Simulation summary

C substituting for N (next to 4 Si) in GeSi5N8 (R-3m) (1 in 16) was studied in PBE (remark: doubtful: it includes the strain energy of another functional's geometry), where its substitution energy equals 3.54 eV.
A neutral O vacancy (3-fold site) in InAlO3 (P6_3/mmc, #194) (30-atom cell, μ_i = μ_i(pure element)) was studied in PBE+D3(BJ) (remark: doubtful: it includes the strain energy of another functional's geometry), where its formation energy equals 6.35 eV.
Ga3In2AsSb4 (Cm, #8) was studied in PET-OMat-S (machine-learned potential), where its formation energy equals -0.15 eV/atom.
Within PBEsol, the (11-20) surface of Cs4RhCuC4 (P-3m1) (8.4 Å film) is found to have a surface energy of 0.30 J/m2.
Within PBE+D3(BJ), a Cl atom occupying a S lattice site in In2Ga2SSe3 (P3m1, #156) (on 1 of 4 sublattice sites) is found to have a substitution energy of 0.62 eV.
Sc4C3N (Pm-3m, #221) was studied in PBE, where its density equals 3.822 g/cm³, its mean distance to the nearest neighbour equals 2.320 Å, its lattice constant a equals 4.639 Å, its mean distance from N to its 6 nearest neighbours equals 2.320 Å and its mean distance from C to its 6 nearest neighbours equals 2.320 Å.
Within PBE, rock-salt yttrium monobismuthide(001) surface (12.7 Å thick film) is found to have a work function of 3.99 eV.
SrCdGeTe4(100) surface (P-42m, #111) (4.2 Å thick film) was studied in PBEsol+D3 (remark: doubtful: it includes the strain energy of another functional's geometry), where its surface energy equals 0.39 J/m2.
VGeO4(100) surface (Cmmm, #65) (6.3 Å thick film) was studied in PBEsol (remark: doubtful), where its density of states within about 0.2 eV of the Fermi level equals 0.122 states/eV per atom and its spin polarisation near the Fermi level equals 91.07 %.
Within PBEsol, Ge2Sc2Se2Te3(010) surface (Cm, #8) (5.7 Å thick film) is found to have an electron affinity of 3.67 eV.
Within HSE06@PBE, β-NaS (P63/mmc) is found to have a computed band gap of 2.31 eV.
Within optB86b-vdW, a 2D sheet of hafnium disulphide (HfS2) is found to have a computed band gap of 1.07 eV.
Within PBEsol, V2W2MoC3N2 (Cm, #8) is found to have a density of states within about 0.4 eV of the Fermi level of 0.196 states/eV per atom.
A neutral Li vacancy (site 3 of 3) in Li5AgCl6 (C2/m) (24-atom cell) was studied in LDA (remark: doubtful: the moment doesn't fit the electron count, so bands are partly filled on this k-mesh), where its net spin moment of the cell equals 0.898 μB and its largest spin moment on one atom equals 0.188 μB.
Measurements on WS2 (R3m) find a smallest direct gap of 2.06 eV (3R, 77 K, A exciton transition energy, exciton binding not added). Within HSE06@PBE, 3R-tungsten disulphide is found to have a computed smallest direct gap of 2.369 eV.
A 2D sheet of 3R-molybdenum(IV) selenide (2L) was studied in rev-vdW-DF2, where its electron effective mass equals 0.70 m_e.